DFT results

We ran mBEEF on Hg1 O8 W2 Zn3 in P1 (-2.4% strain applied along the [001] axis) and found that its computed electronic band gap is 1.4 eV.